{"compound": "reactant complex of the gas-phase abstraction Pt(CH3)2(cod) + Br → Pt(CH2)(CH3)(cod) + HBr", "system": "doublet; cod: 1,5-cyclooctadiene", "method": "ωB97X-D3(BJ)", "r(C–H) of the scissile bond [Å]": 1.10, "MBO(C–H) for the bond broken during the reaction": 0.94, "Br–H distance (bond formed in the reaction) [Å]": 3.02, "Mayer bond order (MBO) of the Br–H bond created during the reaction": 0.00}
{"compound": "transition state of the gas-phase abstraction Rh(MeCp)(chd) + Cl → Rh(cyclo[C(CH2)CHCHCHCH])(chd) + HCl", "system": "doublet path; chd: 1,3-cyclohexadiene", "method": "ωB97X-D3(BJ)", "C-H distance (breaking bond) [Å]": 1.26, "Mayer bond order of the breaking C–H bond": 0.60, "Cl···H separation in the nascent bond [Å]": 1.66, "Mayer bond order of the developing chlorine–hydrogen bond": 0.40}
{"compound": "the transition state of the gas-phase abstraction Ni(dmap)2 + CH3 → Ni(CH3N(CH3)CH2CH(CH2)O)(dmap) + CH4", "system": "doublet path; dmap: 1-dimethylamino-2-propoxide", "method": "ωB97X-D3(BJ)", "C-H distance (breaking bond) [Å]": 1.32, "Mayer bond order of the breaking C–H bond": 0.53, "C···H separation in the nascent bond [Å]": 1.36, "Mayer bond order of the developing carbon–hydrogen bond": 0.54}
{"compound": "vapor-phase abstraction reaction of Si(OCH₃)₄ with chlorine atoms producing Si(OCH₂)(OCH₃)₃ and HCl", "method": "ωB97X-D3(BJ)", "length of the first reactant's carbon–hydrogen bond undergoing reaction [Å]": 1.10, "Mayer's bond order for the reacting carbon-hydrogen bond in the first-listed reactant": 0.97, "Hirshfeld atomic charge of the carbon at the reaction centre in the first reactant [e]": -0.02}
{"compound": "homogeneous gas-phase abstraction Ru(C4H6)(C6H5C2H5) + NH₂ → Ru(cyclo[C(CHCH₃)CHCHCHCHCH])(CH₂CHCHCH₂) + NH₃", "system": "PhEt: ethylbenzene", "method": "ωB97X-D3(BJ)", "length of the first reactant's carbon–hydrogen bond undergoing reaction [Å]": 1.10, "Mayer's bond order for the reacting carbon-hydrogen bond in the first-listed reactant": 0.94, "Hirshfeld stockholder charge of the first reactant's ruthenium atom [e]": 0.32, "Hirshfeld atomic charge of the carbon at the reaction centre in the first reactant [e]": -0.07}
{"compound": "reactant complex of the gas-phase abstraction Ru(acac)3 + CH3 → Ru(CH3C(O)CHC(CH2)O)(acac)2 + CH4", "system": "triplet; acac: acetylacetonate", "method": "ωB97X-D3(BJ)", "r(C–H) of the scissile bond [Å]": 1.10, "MBO(C–H) for the bond broken during the reaction": 0.95, "C–H distance (bond formed in the reaction) [Å]": 2.97, "Mayer bond order (MBO) of the C–H bond created during the reaction": 0.02}
{"compound": "transition state of the gas-phase abstraction Ru(cymene)(chd) + OH → Ru(cyclo[CH2CHCHCHCHCH])(cymene) + H2O", "system": "doublet path; chd: 1,3-cyclohexadiene, cymene: p-cymene", "method": "ωB97X-D3(BJ)", "C-H distance (breaking bond) [Å]": 1.13, "Mayer bond order of the breaking C–H bond": 0.85, "O···H separation in the nascent bond [Å]": 1.75, "Mayer bond order of the developing oxygen–hydrogen bond": 0.12}